First-principles data

Within r²SCAN, tetragonal Hf2FeRu [P4/mmm, no. 123] is found to have a 5d-projected local density of states at the Fermi level per eV per hafnium atom of 0.19, a 3d-projected local density of states at the Fermi level per eV per iron atom of 0.33 and a 4d-projected local density of states at the Fermi level per eV per ruthenium atom of 0.14. monoclinic LaYMo2Si2C [Cm, no. 8] was studied in r²SCAN, where its 5d-projected local density of states at the Fermi level per eV per lanthanum atom equals 0.22, its 4f-projected local density of states at the Fermi level per eV per lanthanum atom equals 0.033, its 4d-projected local density of states at the Fermi level per eV per yttrium atom equals 0.19, its 4d-projected local density of states at the Fermi level per eV per molybdenum atom equals 0.44, its 3p-projected local density of states at the Fermi level per eV per silicon atom equals 0.052 and its 2p-projected local density of states at the Fermi level per eV per carbon atom equals 0.038.